Computed values

r2SCAN+rVV10 with HSE06 band edges predicts that I4/mmm BaO2 (001) covered by Fm-3m NaCl (100), coincidence cell 2 has a hole barrier from the film into the substrate of -1.83 eV and an electron barrier from the substrate into the film of 0.997 eV.

r2SCAN+rVV10 with HSE06 band edges gives F-43m ZnTe(100) on P-3m1 SrMg2As2(10-11) a hole barrier from the film into the substrate of 0.0645 eV and an electron barrier from the substrate into the film of 0.240 eV.

r2SCAN+rVV10 with HSE06 band edges gives Pnma Sb2S3 (101) covered by P4/nmm BiOCl (001), coincidence cell 2 a hole barrier from the film into the substrate of -1.75 eV and an electron barrier from the substrate into the film of -0.168 eV.

r2SCAN+rVV10 with HSE06 band edges gives P-4m2 Ga2AsP (100) [zincblende (110)] covered by P4_2/mnm SnO2 (110) a hole barrier from the film into the substrate of -2.74 eV and an electron barrier from the substrate into the film of -1.65 eV.

r2SCAN+rVV10 with HSE06 band edges predicts that P-6m2 InSe (0001) covered by P-3m1 MgCl2 (0001), coincidence cell 2 has a hole barrier from the film into the substrate of -3.31 eV and an electron barrier from the substrate into the film of 2.59 eV.

r2SCAN+rVV10 with HSE06 band edges gives P63/mmc BN(0001) on P63/mmc GaSe(0001) a hole barrier from the film into the substrate of -1.36 eV and an electron barrier from the substrate into the film of 2.36 eV.

r2SCAN+rVV10 with HSE06 band edges gives F-43m AlP (100) covered by Pnma CaTiO3 (010), coincidence cell 2 a hole barrier from the film into the substrate of -2.71 eV and an electron barrier from the substrate into the film of -1.05 eV.

r2SCAN+rVV10 with HSE06 band edges gives P21/c ZrO2(110) on P42/mnm MgF2(101) a hole barrier from the film into the substrate of 2.64 eV and an electron barrier from the substrate into the film of -1.79 eV.

r2SCAN+rVV10 with HSE06 band edges gives P3221 SiO2(10-10) on R-3c AlF3(0001), fit 3 a hole barrier from the film into the substrate of 2.27 eV and an electron barrier from the substrate into the film of -0.608 eV.

r2SCAN+rVV10 with HSE06 band edges predicts that I4/mmm Ca4P2O (001) covered by R-3m NaScO2 (10-14) has a hole barrier from the film into the substrate of -2.93 eV and an electron barrier from the substrate into the film of 0.817 eV.

r2SCAN+rVV10 with HSE06 band edges gives P63/mmc GaS(0001) on P21/m V2O5(001) a hole barrier from the film into the substrate of 2.33 eV and an electron barrier from the substrate into the film of 1.78 eV.

r2SCAN+rVV10 with HSE06 band edges predicts that Pnna GeAsSe (001) covered by Pm-3m Na3OCl (100) has a hole barrier from the film into the substrate of -0.238 eV and an electron barrier from the substrate into the film of 1.15 eV.

r2SCAN+rVV10 with HSE06 band edges gives F-43m CuI(110) on R3m GeTe(11-20) a hole barrier from the film into the substrate of -0.486 eV and an electron barrier from the substrate into the film of 1.36 eV.

r2SCAN+rVV10 with HSE06 band edges predicts that Pm-3m CsAu (110) covered by C2/m As2Te3 (201) has a hole barrier from the film into the substrate of -0.664 eV and an electron barrier from the substrate into the film of -1.07 eV.

r2SCAN+rVV10 with HSE06 band edges gives Pnma Li3PO4(100) on Pmn21 Cu2CdSiS4(110) a hole barrier from the film into the substrate of -2.42 eV and an electron barrier from the substrate into the film of 3.19 eV.

r2SCAN+rVV10 with HSE06 band edges gives P2_1/m HfSe3 (001) covered by C222_1 Y3TaO7 (100) a hole barrier from the film into the substrate of -0.0761 eV and an electron barrier from the substrate into the film of 4.16 eV.